DFT results

Q: What does DFT-PBEsol give for B2 cobalt monoaluminide (Pm-3m)?
A: The formation energy per atom is -0.62 eV/atom.
Measurements on CoAl (Pm-3m) find a formation enthalpy of -26.4 kcal/mol (CsCl type).

Q: What does DFT-r2SCAN give for orthorhombic Sn2LaLi (Cmcm)?
A: The volume is 25.3 Å^3/atom.